With DFT (PBE), we obtain for MnPtTe2 (space group #51) (+1% uniaxial deformation along [100]) a density of states within about 0.2 eV of the Fermi level of 0.686 states/eV per atom, a spin polarisation near the Fermi level of -16.44 % and a largest spin moment on one atom of 3.066 μB.